[r²SCAN+rVV10] Si(111):H with one H on every top-layer Si atom, after uptake of 3.5 HCl per nm², removal of one surface atom as SiCl2(g), cell area 1.15 nm² (remark: not checked against measurements; a rebuilt layer, which a real surface needn't reach; an upper bound): ΔE_rem (minimum over sites found, any ligands supplied by the surface) = 2.02 eV